Simulation summary

* m-phase HfO2(001) film between TiN(111) contacts, Hf atom (bonded to 3 O at 1.99 to 2.12 Å and 2 Ti at 2.87 to 3.12 Å; 2.5 Å into the monoclinic HfO2(001) from the electrode's outer plane) in a stack: r²SCAN (remark: one small model of the interface) ground-state atoms-in-molecules (AIM) charge on Hf 1.43 e, electron gain on the core-hole atom in bands within about 1 eV of the Fermi level 0.28
* COH(a) → CO(a) + H(a) on the Ru(0001) facet: optB88-vdW//rev-vdW-DF2 (remark: the same calculation in rev-vdW-DF2 missed its lab check) barrier height from the adsorbed reactant to the transition state 1.05 eV
* amorphous In-Ga-Zn oxide (In:Ga:Zn = 1:3:2), In atom (neighbours O at 2.09, 2.10, 2.16, 2.19 and 2.23 Å; nearest metal Ga at 3.16 Å; 2.49 Å from the defect) at an O vacancy (charge +1; the missing O was bonded to 3 In and 1 Ga; nearest metals Ga at 1.8 Å, In at 2.4 Å, In at 2.5 Å, In at 2.6 Å and Zn at 3.0 Å): HSE06 on r²SCAN geometries (remark: a learned potential made the glass; this form is never the stable one in HSE06) integrated s spin density within the atom's PAW sphere 0.004 electrons, atomic p spin population (PAW sphere) 0.001 electrons, l = 2 spin population in the atom's PAW augmentation sphere 0.002 electrons
* scission of AlBrI2* into AlBrI* and I* on γ-TiAl(110) terminated by Al: harmonic transition-state theory on rev-vdW-DF2 (remark: this method missed its lab check on barriers; the saddle is mainly another motion than the bond's breaking) decadic logarithm of the forward rate coefficient in s⁻¹ at 200 °C 12.0, decadic logarithm of the forward rate coefficient in s⁻¹ at 300 °C 12.0, decadic logarithm of the forward rate coefficient in s⁻¹ at 400 °C 12.0, log10 of the reverse rate constant in s⁻¹ at 300 °C, per site at unit coverages 11.5, log₁₀ of the surface reaction probability per collision from the gas phase at 300 °C 0.0
* gas-phase TS for protolytic formation of IrClF5 from IrF6 and HCl with release of HF, quartet path, step 2 of 2: ωB97X-D3(BJ) H-F bond distance (bond that forms during the reaction) 0.95 Å, H-F Mayer bond order (bond formed by the reaction) 0.88
* the gas-phase dissociative ionization e⁻ + SiH3(StBu) → SiH2(StBu) + H⁺ + 2 e⁻: B2GP-PLYP-D3(BJ)//ωB97X-D3(BJ) (remark: not checked against measurements) thermochemical onset at 0 K 17.26 eV
* otherwise pristine 2×1-reconstructed silicon (001) surface, band of the Si-H stretch of SiH bonded to Ge and two Si (one mode per cell) at the reacting site before the step H* + H* → H2(g) (at the two atoms of one dimer (Si-H and Ge-H)), simulation cell of 2.4 nm²: GGA-PBEsol average interatomic distance in the bonds that stretch 1.505 Å
* gas-phase reaction Ru(chd)(CO)2 + Si(NH2)(OSiH3)3 → RuH(NHSi(OSiH3)3)(chd)(CO)2, second reactant: a molecular model of an amino group on oxide; surface modeled: silicon oxynitride; chd: 1,3-cyclohexadiene: PBE0-D3(BJ)//ωB97X-D3(BJ) (remark: not checked against measurements) ΔH‡(298 K) relative to separated reactants on the singlet surface 60.5 kJ mol⁻¹
* the gas-phase dissociation SbCl2I⁻ → SbClI + Cl⁻: ωB97M-V//ωB97X-D3(BJ) (remark: not checked against measurements) ΔE_diss(0 K) 1.73 eV
* periclase (magnesium oxide): r²SCAN frequency of the highest phonon mode 21.5 THz, directionally averaged slow transverse sound velocity 5.70 km s⁻¹, direction-averaged vFT 6.40 km s⁻¹, compressional wave speed averaged over propagation directions 9.86 km s⁻¹
* wurtzite GaN [P63mc], B on Ga's site, neutral: r²SCAN B displacement from the ideal lattice site 0.00 Å
* N in place of one Rh atom 1.2 Å below the Rh(110) surface, N relaxes off the site: r²SCAN+rVV10 on rescaled rev-vdW-DF2 geometries (remark: the same calculation in rev-vdW-DF2 missed its lab check on pure metals; metastable, as a structure with a displaced host atom lies lower) ΔE_sub (N from NH3(g) − 3/2 H2(g), Rh to Rh(s)) 1.79 eV, energy of segregation from the corresponding site 5.2 Å deep to this site (negative if favorable) -1.74 eV
* fluorinated monoclinic ZrO2(001), with 7.5 bridging F per nm², after adsorbing 0.9 HF per nm², removal of one surface atom as ZrF4(g), cell area 1.07 nm²: rev-vdW-DF2//r²SCAN+rVV10 (remark: not checked against measurements; an upper bound) removal energy of the most easily removed site found, with surface species providing any ligands 4.34 eV
* gaseous FeOF2⁺, quartet, cation of: difluorooxoiron: ωB97M-V//ωB97X-D3(BJ) (remark: the doublet is spin-contaminated, so the true gap may differ much; a ground state's spin is unsure; spin-contaminated) change in electronic energy from quartet to doublet 0.53 eV
* indium gallium oxide (amorphous, 1 In per 1 Ga), O atom (bonded to 2 In and 1 Ga; 2.74 Å from the defect) at an O vacancy holding one H (charge +1; as H on metal; the missing O was bonded to 2 In and 1 Ga; nearest metals Ga at 1.7 Å, In at 2.1 Å, In at 2.8 Å, Ga at 3.1 Å and Ga at 3.2 Å): r²SCAN (remark: such values missed their lab check; a learned potential made the glass) ¹⁷O QCC (C_Q) 4.93 MHz, ηQ 0.61
* amorphous 1:1:2 indium-gallium-zinc oxide, In atom (neighbours O at 2.06, 2.10, 2.12, 2.27, 2.32 and 2.58 Å; nearest metal Zn at 2.97 Å; 3.65 Å from the defect) at interstitial H (charge 0; as H on metal; nearest metals Zn at 1.8 Å, Zn at 1.8 Å, Ga at 2.5 Å, Zn at 2.9 Å and Zn at 3.0 Å): r²SCAN (remark: a learned potential made the glass; the structure isn't a minimum in HSE06; this method's Ga and In couplings were 30 to 70% too small in two measured radicals; the isotropic part lacks core polarization; this form is never the stable one in HSE06) Fermi contact term for ¹¹⁵In -14.4 MHz, principal value of A(¹¹⁵In) with the smallest magnitude -14.0 MHz, ¹¹⁵In HFCC (intermediate-magnitude principal component) -14.4 MHz, ¹¹⁵In hyperfine interaction along the principal axis of strongest coupling -14.8 MHz
* O2 adsorbed on the W(110) surface: RPBE//rev-vdW-DF2 (remark: the same calculation in rev-vdW-DF2 missed its lab check; some starts fell apart, so it may be short-lived) adsorption energy (negative values indicate binding) -1.17 eV, ΔEf [H2O(g)/H2(g) reference] 3.55 eV
* splitting of a free GaHCl molecule into neutral GaH and Cl fragments: B2GP-PLYP-D3(BJ)//ωB97X-D3(BJ) (remark: not checked against measurements) energy required to break the bond at T = 0 K 2.93 eV
* gas-phase electron-impact dissociative ionization e + NCl2 → NCl⁺ + Cl + 2e: ωB97M-V//ωB97X-D3(BJ) (remark: not checked against measurements) thermochemical onset at 0 K 12.77 eV
* a-Ta2O5 (4.7 OH/nm²), reaction O-[C5H13O2Si]* + Hf(NMe2)4 → O-Hf(NMe2)3* + [C5H13O2Si]NMe2 (Hf(NMe2)4 = tetrakis(dimethylamido)hafnium) at a full inhibitor layer of trimethoxy(propyl)silane (bound by Si(nPr)(OMe)3 + H* → SiC5H13O2* + CH4O; 1.6 per nm²), less one molecule per cell,, supercell area of 1.27 nm²: optB88-vdW//r²SCAN+rVV10 (remark: not checked against measurements; from a constrained structure, not a true saddle; one patch of a glass that a learned potential made; other bonds change too; the slab has a lower form) transition-state energy referenced to the reactants at infinite separation 0.31 eV
* a-InGaZnO4 (cooling rate 270 K/ps), Zn atom (neighbours O at 1.92, 1.92, 1.95 and 2.11 Å; H at 1.70 Å; nearest metal Ga at 2.74 Å; 1.7 Å from the defect) at interstitial H (charge 0; as H on metal; nearest metals Zn at 1.7 Å, Ga at 2.4 Å, Zn at 2.5 Å, Ga at 2.8 Å and In at 3.0 Å): r²SCAN (remark: a learned potential made the glass; the structure isn't a minimum in HSE06; this form is never the stable one in HSE06) integrated s spin density within the atom's PAW sphere -0.011 electrons, atomic p spin population (PAW sphere) 0.000 electrons, l = 2 spin population in the atom's PAW augmentation sphere 0.086 electrons
* glassy Hf2Si2O5N2, reaction Si-O + HF → Si-F + H-O of one molecule with one Si-O bond, at a 1.68 Å bond chosen as representative, where the Si under attack is bound to 2 O and 2 N and the departing O to 1 Si and 2 Hf, that O having back bonds at 92° and 127° to the bond: r²SCAN+rVV10 (remark: this method missed its lab check on reaction energies; a learned potential made the glass; other bonds change too; the search is unsure in glasses with a metal; the attacked bond doesn't fully break) G(products) − G(reactants) at 25 °C with each gas at 1 bar 0.21 eV, G(products) − G(reactants) at 400 °C with each gas at 1 bar 0.78 eV, G(products) − G(reactants) at 900 °C with each gas at 1 bar 1.52 eV
* orthorhombic NbPSe [Immm], r2SCAN-optimized geometry with lattice parameters a < b < c: LAK ρ₀λ product along a (constant mean free path approximation) 22.9 ×10⁻¹⁶ Ω m², ρ₀λ product along b (constant mean free path approximation) 20.3 ×10⁻¹⁶ Ω m², ρ₀λ product along c (constant mean free path approximation) 47.9 ×10⁻¹⁶ Ω m², ρλ (constant λ, from direction-averaged σ) 26.3 ×10⁻¹⁶ Ω m²
* TaSi2 [P6222], off-center N on Ta's site: GGA-PBEsol (remark: not checked against measurements) relative formation energy of N (most stable site = 0) under extreme Ta-rich conditions, at which a native defect forms at no energy cost 3.58 eV, relative formation energy of N (most stable site = 0) under extreme Si-rich conditions, at which a native defect forms at no energy cost 0.00 eV, defect formation energy relative to the lowest-energy N site, with chemical potentials halfway between their extremes 1.21 eV